When a free-standing (111) film of 6 cation layers cut from polar orthorhombic (Pca21) ZrO2 (polar axis c, with 1 × (OH⁻ added on the positive face and H⁺ added on the negative face), doped with 1 La for Zr and 1 interstitial H per 46 Å² cell, dopants in the outermost cation layer at the polarization's positive face) is calculated with LDA on r2SCAN+rVV10 geometries (remark: the same calculation in r2SCAN+rVV10 missed its lab check), the segregation energy, E(La at site) − E(La at slab centre) is -2.404 eV per La.
We ran LDA on r2SCAN+rVV10 geometries on a slab model of the antipolar orthorhombic Pbca HfO2 (001) surface (free-standing, 6 cation layers) (10.0 × 5.2 × 5.0 Å indexing cell, bare, 1 Hf replaced by La and 1 H in interstitial sites per 52 Å² cell, dopants in the second cation layer) (remark: the same calculation in r2SCAN+rVV10 missed its lab check; includes a move of the H to the surface; includes a rearrangement of a face with the dopants in the middle) and found that its segregation energy, E(La at site) − E(La at slab centre) is -0.789 eV per La.
When the 6-cation-layer rutile (P42/mnm) TiO2(110) slab in vacuum (1 La_Ti and 1 H_i in a bare 2×1 cell of 38 Å², dopants in the first cation layer) is calculated with r2SCAN on r2SCAN+rVV10 geometries (remark: the same calculation in r2SCAN+rVV10 missed its lab check), the segregation energy, E(La at site) − E(La at slab centre) is -1.733 eV per La.
When an unsupported 6-cation-layer (001) slab cleaved from ferroelectric o-Hf0.5Zr0.5O2 (Pca21) (P along c, Hf and Zr in alternate planes, 1×2 periodicity, 2 OH⁻ on the positive polar surface and 2 H⁺ on the negative polar surface, doping 2 La_Hf and 1 V_O per 53 Å², dopant sites in the top cation layer of the positive polar surface) is calculated with LDA on r2SCAN+rVV10 geometries (remark: the same calculation in r2SCAN+rVV10 missed its lab check; includes a lasting rearrangement of the host; includes a rearrangement of a face with the dopants in the middle), the segregation energy, E(La at site) − E(La at slab centre) is -0.799 eV per La.